{"compound": "GeBi4Te7", "space_group": "P-3m1", "method": "HSE06", "calculated maximum gap around the Fermi energy [eV]": 0.776, "calculated E_gap (HOMO-LUMO) [eV]": 0.776, "experiment": "band gap = 0.22 eV (0 K)"}
{"compound": "YCo4Al", "space_group": "P-6m2", "system": "Ni substituting for Co (6-fold site), 1 in 24", "method": "r2SCAN+rVV10", "ΔE_sub [eV]": -0.04}
{"compound": "CsVS2", "space_group": "C2/c", "system": "(100) surface, 10.2 Å film", "method": "MS1", "magnetization M [Bohr magnetons per atom]": 0.20}
{"compound": "CaPtAl2", "space_group": "#160", "system": "(11-20) surface, thickness t = 8.6 Å", "method": "PBEsol", "surface energy [J/m^2]": 1.26}